Simulation summary

Calculations on orthorhombic Ba4HfTiSe4S4 in Cmmm with the study of doping limits (r2SCAN, against HSE06's band edges) yield a p-type doping limit relative to the valence band maximum of 0.36 eV and an n-type Fermi-level limit below E_C of -0.94 eV.